{"compound": "LaLuNb2O8", "space_group": "#8", "method": "r²SCAN+D3(BJ)-ATM", "remark": "doubtful: it includes the strain energy of another functional's geometry", "energy of mixing from LaNbO4 and LuNbO4 in the Cmc21 structure [meV/atom]": 10.78}